Calculated properties

Compound & Space group & System & Theory & Result \\
\hline
Ca4Ga6O12(O2) & Fmm2 & (011) surface & r²SCAN & surface energy 1.1 J/m² \\
As2 Cs1 Pd4 & R$\bar{3}$m & (0001) slab, slab: large & r²SCAN & adsorption energy of H by r2SCAN 0.10 eV \\
Ga1 Li1 O13 Sn2 Ta2 Zr1 & P2$_1$ & H$_{\mathrm{i}}$ & r2SCAN, against HSE06's band edges & defect's donor level, below the conduction-band bottom 0.70 eV; defect's acceptor level, above the valence-band top 4.65 eV; defect's deepest level, from the nearer band edge 0.70 eV; formation energy of interstitial H⁺ at the valence-band top, from H2 gas -2.90 eV \\
P2 Ru2 Ta3 & I4/mmm & nonmagnetic calculation & r²SCAN & volume 15 Å³ per atom \\
B1 Bi1 Cu2 S4 & I$\bar{4}$ & - & HSE & computed band gap 1.6 eV \\
Au1 I12 Li1 Sc6 & R$\bar{3}$ & (11$\bar{2}$0) slab & r2SCAN+rVV10 & ionization energy 4.6 eV \\
Np1 Pt3 & P6$_3$/mmc & (0001) slab & GGA-PBEsol & surface energy 1.4 J/m² \\
Cd1 Pd2 Te6 & Pbca & - & r2SCAN+rVV10 & shear modulus 18 GPa; Young's modulus 50 GPa \\
YCuI4 & C2/m & - & r2SCAN+D4 & volume 37 Å³ per atom \\
N6 Y5 Zr1 & P6$_3$/mmc & - & r²SCAN & volume 14 Å³ per atom \\
Cu2CdGeTe2S2 & C2 & - & HSE & computed least direct gap 1.04 eV; computed band gap with spin-orbit coupling 0.96 eV \\
I3 In1 Zn1 & Pmma & - & r2SCAN+rVV10 & mean surface energy of the equilibrium shape 0.16 J/m²; share of the equilibrium shape on its main form of face 44 %; flatness of the equilibrium shape 1.07; elongation of the equilibrium shape 1.93; sphericity of the equilibrium shape 0.87; formation energy of a 5 nm particle -0.526 eV per atom \\